First-principles data

BaHfS<sub>3</sub> [R-3, no. 148] was studied in HSE06, where its a-axis lattice constant equals 6.825 angstrom, its unit-cell parameter c equals 19.86 angstrom, its theoretical density equals 5.123 g/cc and its average distance from each atom to its closest neighbor equals 2.641 angstrom.

C<sub>6</sub>Cl<sub>4</sub>O<sub>2</sub> [P2<sub>1</sub>/c, no. 14] (at 1.5 GPa) was studied in r2SCAN+rVV10, where its hole effective mass (harmonic mean over directions) equals 1.922 m_0.

Mg<sub>3</sub>Pd<sub>4</sub>Sn<sub>2</sub> [P-3m1, no. 164] was studied in PET-MAD-S 1.6 (machine-learned potential), where its formation energy equals -0.61 eV per atom.

Within r2SCAN+rVV10, BaSr<sub>2</sub>RhO<sub>5</sub> [Immm, no. 71] (remark: doubtful: the average over energy may be far from the value at the Fermi level itself, and can even change the other way) is found to have a density of states within about 0.2 eV of the Fermi energy of 0.420 states/eV per atom.

Within SCAN, YNiAlGa [Cmc2<sub>1</sub>, no. 36] is found to have a density of states within about 0.2 eV of the Fermi energy of 0.386 states/eV per atom.

NaGaGeO<sub>4</sub> [I-4, no. 82] was studied in PBEsol, where its c<sub>13</sub> equals 38.50 GPa, its c<sub>33</sub> equals 46.25 GPa, its c<sub>44</sub> equals 31.08 GPa, its ν (Hill average) equals 0.294, its speed of sound (longitudinal, polycrystalline) equals 4.499 km s⁻¹ and its v<sub>t</sub> (polycrystal) equals 2.429 km s⁻¹.

Within HSE06, RbPbP [P6<sub>3</sub>mc, no. 186] (on the lattice of RbPbAs) is found to have a CBM effective mass of 0.36 m_0.

Ti<sub>3</sub>Mn<sub>2</sub>Pd [P4/mmm, no. 123] was studied in PBEsol, where its V/N equals 13.5 Å^3/atom.

Al2Zr2TeSe [P4mm] (+2% biaxial strain in the (110) plane) was studied in PBEsol, where its V/N equals 21.6 Å^3/atom.

In<sub>4</sub>BiAs<sub>2</sub> [P1, no. 1] was studied in PET-OMat-S (machine-learned potential), where its Hill shear modulus equals 9.08 GPa, its polycrystalline Young's modulus (Hill) equals 24.72 GPa, its ν (Hill average) equals 0.361, its speed of sound (longitudinal, polycrystalline) equals 2.535 km s⁻¹, its v<sub>t</sub> (polycrystal) equals 1.182 km s⁻¹ and its θ<sub>D</sub> from elastic constants equals 127.7 K.

Mn<sub>3</sub>Pb [P4mm, no. 99] was studied in mBEEF (remark: doubtful: it includes the strain energy of another functional's geometry), where its formation energy equals 0.13 eV per atom.

Ta<sub>3</sub>Nb<sub>3</sub>W<sub>4</sub>Mo<sub>4</sub> [Amm2, no. 38] (Amm2 order with 50% unlike pairs) was studied in r²SCAN, where its V/N equals 16.6 Å^3/atom.

Ta<sub>3</sub>Fe<sub>2</sub>Cu [P4/mmm, no. 123] was studied in PBEsol, where its theoretical density equals 13.97 g/cc, its average distance from each atom to its closest neighbor equals 2.634 angstrom, its a-axis lattice constant equals 3.059 angstrom, its unit-cell parameter c equals 9.121 angstrom and its d<sub>avg</sub> (Ta site to first-shell neighbours) equals 2.784 angstrom.

Within BEEF-vdW, TaRh [P4/mmm, no. 123] is found to have a θ<sub>D</sub> from elastic constants of 317.7 K.

Within PBEsol, Ta<sub>7</sub>Pt<sub>6</sub> [R-3m, no. 166] is found to have a density of states within about 0.4 eV of the Fermi energy of 0.705 states/eV per atom, a Hill shear modulus of 133.1 GPa, a polycrystalline Young's modulus (Hill) of 343.0 GPa, a c<sub>11</sub> of 501.7 GPa, a c<sub>12</sub> of 167.4 GPa and a c<sub>13</sub> of 153.2 GPa.

Within HSEsol, MgY<sub>2</sub>Ni<sub>9</sub> [R3m, no. 160] (+1.5% biaxial strain in the (10-10) plane) is found to have a density of states within about 0.4 eV of the Fermi energy of 0.271 states/eV per atom, a degree of spin polarisation around E<sub>F</sub> of 6.25 % and a highest spin moment of any atom of 0.691 μB.

LiLuNiSn [F-43m, no. 216] was studied in LAK, where its hole effective mass (harmonic mean over directions) equals 0.247 m_0.

Within optB86b-vdW, La2Ni4P3 [I-4m2] is found to have a density of states within about 0.2 eV of the Fermi energy of 0.288 states/eV per atom.

MgB<sub>2</sub>Se<sub>4</sub> [I4/m, no. 87] was studied in SevenNet-l3i5 (machine-learned potential), where its V/N equals 21.5 Å^3/atom.

Within r²SCAN, TiFePb [Cmcm, no. 63] is found to have a magnetic moment per atom of 0.00 Bohr magnetons per atom.

Mg<sub>3</sub>SiS<sub>2</sub>F<sub>6</sub> [P-3m1, no. 164] was studied in MS0, where its hole effective mass (harmonic mean over directions) equals 1.037 m_0.

Within PBEsol+SOC, Ba3Gd2Se6 [I4/mmm] (on the lattice of Ba3Lu2Se6) is found to have a magnetic moment per atom of 1.26 Bohr magnetons per atom.

demicheleite-(Br) (BiSBr) [Pnma, no. 62] was studied in PBEsol+D3(BJ) (remark: doubtful), where its hole effective mass (harmonic mean over directions) equals 0.848 m_0.

CsCl-type CsBr [Pm-3m, no. 221] (-2.4% biaxial strain in the (110) plane) was studied in r²SCAN, where its V/N equals 39.2 Å^3/atom.